Calculations on cubic AuMoZr2 (#225) with SCAN yield a density of states within about 0.2 eV of the Fermi energy of 0.800 states/eV per atom and a Fermi-surface average of vF of 4.102 10⁵ m/s.
Calculations on Ti4GaSn (P-6m2) (-4.5% biaxial strain in the (11-20) plane) with optB86b-vdW yield a density of states within about 0.2 eV of the Fermi energy of 0.919 states/eV per atom, an E_strain of 57.16 meV atom⁻¹ and a mean in-plane stress σ∥ (positive = tensile) of -13.50 GPa.
Calculations on MoIr3 (P63/mmc) (-1.2% biaxial strain in the (11-20) plane) with LDA yield a density of states within about 0.2 eV of the Fermi energy of 0.589 states/eV per atom.
With PBEsol, we obtain for MgSnTe2 (R-3m) a density of states within about 0.2 eV of the Fermi energy of 0.028 states/eV per atom.
Calculations on tetragonal PdNi2Cr (#123) with r2SCAN+rVV10 yield a density of states within about 0.2 eV of the Fermi energy of 1.085 states/eV per atom, a Fermi-surface average of vF of 2.333 10⁵ m/s, a near-EF spin polarization of 88.39 % and a maximum atom-resolved spin moment of 2.980 Bohr magnetons.
With r²SCAN, we obtain for Ta2WMoN4 (P3m1) a density of states within about 0.2 eV of the Fermi energy of 0.306 states/eV per atom.
With r2SCAN+rVV10+SOC, we obtain for trigonal Al4CuAg2Ir (#156) (+0.8% [11-20] uniaxial strain) a density of states within about 0.2 eV of the Fermi energy of 0.226 states/eV per atom.
With HSE06, we obtain for cubic AlAgLaSr (#216) a density of states within about 0.2 eV of the Fermi energy of 0.668 states/eV per atom, a Fermi-surface average of vF of 4.227 10⁵ m/s, a GH of 20.39 GPa, a Hill-averaged Young's modulus of 52.41 GPa, a single-crystal elastic constant C11 of 56.29 GPa and a single-crystal elastic constant C12 of 32.82 GPa.